the reactant complex of the gas-phase oxidative addition Pt(PF3)3 + Si2H6 → Pt(SiH3)2(PF3)3, singlet; ωB97X-D3(BJ); length of the Si-Si bond cleaved in the reaction 2.32 Å; Mayer bond order of the silicon–silicon bond that breaks during the reaction 0.94; Pt–Si bond length (shorter bond formed by the reaction) 2.47 Å; MBO of the shorter Pt–Si bond formed by the reaction 0.55; Pt–Si distance for the longer bond formed in the reaction 3.74 Å; Pt–Si bond order (Mayer) for the longer of the bonds formed in the reaction 0.00
first transition state in the aqueous cleavage of the Si-Si bond of Si(SiH3)(PH2)(OH)-SiH3 (a cluster model of silicon with phosphorus) by HF2⁻, 3 further explicit waters, etchant at 1 mol/L, associative path; at this point: Si-F forms and 2 H transfers; B3LYP-D4/C-PCM; internuclear distance of the scissile Si–Si bond to the leaving group 2.352 Å; imaginary-mode frequency νi (magnitude) 104 cm^-1; Si···F distance for the bond being formed 2.131 Å; angle of the bond being formed to the leaving-group bond 79 °
first transition state in the aqueous cleavage of the Si-Si bond of Si(OH)3-SiH3 (a cluster model of silicon) by HF2⁻ with NH4⁺, 3 further explicit waters, etchant at 1 mol/L, its parts already together, associative path; at this point: Si-F forms; B3LYP-D4/C-PCM; internuclear distance of the scissile Si–Si bond to the leaving group 2.334 Å; imaginary-mode frequency νi (magnitude) 105 cm^-1; Si···F distance for the bond being formed 2.198 Å; angle of the bond being formed to the leaving-group bond 78 °
second transition state in the aqueous cleavage of the Si-Si bond of SiH-Si at a corner of a ten-atom cage cut from silicon and capped with H, as on a (111) face (a cluster model of silicon) by OH⁻, 3 further explicit waters, etchant at 1 mol/L, direct path with no adduct; at this point: H transfer; B3LYP-D4/C-PCM; internuclear distance of the scissile Si–Si bond to the leaving group 4.121 Å; imaginary-mode frequency νi (magnitude) 972 cm^-1